Calculated properties

compound & case & method & remark & result \\
\hline
bare Mo(110) & MoO2Cl2 adsorbed on a full inhibitor layer of benzotriazole (bound by benzotriazole → C6H5N3*; 2.0 per nm²), 1.54 nm² cell, gas at 10 Pa & transition-state theory on optB88-vdW//r2SCAN+rVV10 & not checked against measurements; with estimated vibrations & log10 of the fractional coverage of physisorbed or chemisorbed intact molecules in equilibrium with the gas at 400 °C, not counting reactions 0.0 \\
H interstitial in amorphous Ga-Zn-O (Ga:Zn = 1:5) & 150-atom sample no. 5 & HSE06 (relaxed in HSE06) & a learned potential made the glass; the activation energy is too high, to judge by measurements & long-range migration barrier from the lowest-energy site, charge state +1 1.35 eV \\
F⁺ ejection from gaseous CF$_{3}$CH=CF$_{2}$ under electron impact (products: CF$_{2}$CHCF$_{2}$ + F⁺ + 2 e⁻) & parent molecule: 1,1,3,3,3-pentafluoropropene & B2GP-PLYP-D3(BJ)//ωB97X-D3(BJ) & this method's mean absolute error is over its lab check's limit & thermodynamic threshold energy at 0 K 22.35 eV \\
V_O near the interface of SiO$_{2}$ on Si$_{0.5}$Ge$_{0.5}$(001), Si$_{0.5}$Ge$_{0.5}$ lattice-matched in plane to Si & 0.3 Å into the Si0.5Ge0.5 from interface 1, at a site bonded to 2 Si & r2SCAN & one site in one model; shallow levels aren't counted & thermodynamically stable charge state for all Fermi levels in the Si$_{0.5}$Ge$_{0.5}$ gap 0.00 e \\
Ga$_{2}$O$_{3}$ in the amorphous state & H atom (of a hydroxyl; nearest O at 0.981 and 1.54 Å; its O has Ga at 1.93 Å (which has 5 O), Ga at 1.96 Å (5 O)) at interstitial H (charge -1; as a hydroxyl; nearest metals Ga at 2.4 Å, Ga at 2.5 Å, Ga at 2.5 Å, Ga at 2.6 Å and Ga at 2.7 Å) & r2SCAN & such values missed their lab check, which had only other elements; a learned potential made the glass; metals trap two of the electrons, and in HSE06 such forms are almost never as stable as charge +1; includes a lasting rearrangement of the glass & ²H quadrupole coupling constant C_Q 0.224 MHz; quadrupolar asymmetry parameter η$_{Q}$ 0.04 \\
reaction Cu(iPr-amd)* → Cu(CH3CH(CH2)NC(CH3)NCH(CH3)CH3)* + H* on Al-terminated θ-CuAl2(001) precovered with 21.9 Cu per nm² & 1.83 nm² cell, iPr-amd: N,N'-diisopropylacetamidinate & rev-vdW-DF2 & this method missed its lab check on clean surfaces' barriers; the surface itself rearranges; counts from the reactant's rearranged layer; the top may be too high, as its layer is in a higher form than the reactant's; the layer is metastable & E$_{TS}$ − E(gas-phase reactant) -3.16 eV \\
interstitial S atom at the asymmetric Σ75 interface joining (3 $\bar{4}$ 0) and (2 $\bar{1}$1 10) faces of fcc Cu grains, 52.2° misorientation & site ranked 1 of 62 from the most stable by a learned potential, 1.04 solute atoms per nm² & r2SCAN & the solute changed the boundary's structure & minimum S–Cu separation 2.26 Å; S solute Bader net charge -0.80 e; volume of the S solute's Voronoi cell 11.6 Å3 \\
chlorine-covered silicon (001)-2×1 surface with its in-plane lattice parameter changed by +1.5% & reaction H(g) + Cl* → HCl(g) (abstraction by a radical) at a surface Si atom, 2.44 nm² cell & HSE06-D3(BJ)//r2SCAN+rVV10 & not checked against measurements & adsorption energy before reaction (negative if bound) -0.02 eV; reaction energy from separated reactants to separated products -0.33 eV; reaction energy ΔE, separated reactants → adsorbed products (before desorption) -0.50 eV; desorption energy E$_{des}$ (gaseous product) 0.17 eV \\